Calculated properties

HSE06 on r2SCAN geometries run on indium zinc oxide (amorphous, 1 In per 3 Zn), Zn atom (bonded to 4 O; 2.79 Å from the defect) at interstitial H (charge -1; as H on metal; nearest metals Zn at 1.6 Å, Zn at 1.7 Å, Zn at 2.6 Å, Zn at 2.6 Å and Zn at 2.8 Å) (remark: such values missed their lab check; a learned potential made the glass; usually not the lowest form at this charge; includes a lasting rearrangement of the glass) finished: ⁶⁷Zn C_Q = 19.4 MHz